Compound, Symmetry, Method, Density of states within about 0.2 eV of the Fermi level [states/eV per atom], Mean Fermi velocity [10⁵ m/s], Spin polarisation near the Fermi level [%], Largest spin moment on one atom [μB]
orthorhombic Ti2AuAg, "Pmm2, #25", SCAN+rVV10, 0.783, 3.360, 10.36, 0.887